DFT results

clean Cu(111) surface, HfI4 adsorbed on a full inhibitor layer of butylphosphonic acid (bound by BuPO3H2 → PC4H10O3* + ½ H2; 5.4 per nm²), less one molecule per cell,, supercell area of 1.48 nm²; transition-state theory on optB88-vdW//r2SCAN+rVV10 (remark: not checked against measurements; the reference layer relaxed to a lower form; with estimated vibrations); log10 of the rate constant for non-dissociative desorption in s⁻¹ at 150 °C: 12.8
amorphous HfO2 with 6.7×10¹⁴ OH/cm², reaction O-H* + MoCp2H2 → O-MoH(C5H5)2* + H2 (MoCp2H2 = bis(cyclopentadienyl)dihydridomolybdenum), supercell area of 1.19 nm²; r2SCAN+rVV10 (remark: this method missed its lab check on barriers; one patch of a glass that a learned potential made); barrier height measured from the adsorbed state: 2.23 eV; E_TS − E(separated reactants): 0.88 eV